First-principles data

crystal, system, functional, remark, result
glassy InGaZnO4, "O atom (bonded to 1 In and 2 Zn; 3.48 Å from the defect) at an O vacancy (charge 0; the missing O was bonded to 2 In and 2 Zn; nearest metals In at 1.7 Å, Zn at 1.8 Å, In at 2.4 Å, Ga at 3.0 Å and Zn at 3.5 Å)", DFT-r2SCAN, not checked against measurements; a learned potential made the glass; includes a lasting rearrangement of the glass; with the core hole its sign may differ, "O 1s XPS binding energy shift (initial-state approximation) referenced to the mean of all O sites in the defect-free film -0.80 eV; initial-state contribution to the O 1s binding energy shift, referenced to the same atom with no defect present -0.10 eV"
surface step Si2H6* + Cl* → SiH3SiH2* + HCl* on an Mo(110) slab carrying 8.9 preadsorbed Cl atoms per nm², 1.12 nm² cell, r2SCAN+rVV10//rev-vdW-DF2, not checked against measurements; an adsorbed state may be short-lived, "energy change of the surface reaction, each species adsorbed on its own 0.90 eV"